r²SCAN gives an O atom (bonded to 2 In and 1 Ga; 2.54 Å from the defect) at an O vacancy holding one H (charge +1; as H on metal; the missing O was bonded to 1 In, 1 Ga and 1 Zn; nearest metals Ga at 1.7 Å, Zn at 2.0 Å, In at 2.3 Å, Ga at 2.8 Å and Ga at 3.3 Å) in low-density amorphous InGaZnO4 (5.53 g/cm³) (remark: not checked against measurements; a learned potential made the glass; includes a lasting rearrangement of the glass; without the cell's charged background, about 0.2 eV higher per unit of positive charge; with the core hole its sign may differ) an O 1s binding energy shift without final-state effects, relative to the O average in the defect-free film of 0.96 eV and a change in the atom's initial-state O 1s binding energy on introducing the defect of 0.46 eV. PBEsol on HSE06 geometries predicts that the (H_i–Hf_Si) defect complex in α-quartz silicon(IV) oxide [P3221] (charge 0, spin 1/2, about C1 symmetry, nucleus: O with 1 Si at 1.60 Å and 1 Hf at 1.92 Å, 2.3 Å from the atom with the most spin) (remark: this charge is never the stable one) has a ¹⁷O Fermi contact term of -40.2 MHz, a ¹⁷O anisotropic HFCC A_aniso (A∥ = A_iso + 2A_aniso) of -7.08 MHz, a ¹⁷O quadrupolar coupling constant C_Q of -2.67 MHz and a Voronoi spin population of the atom of 0.045 electrons.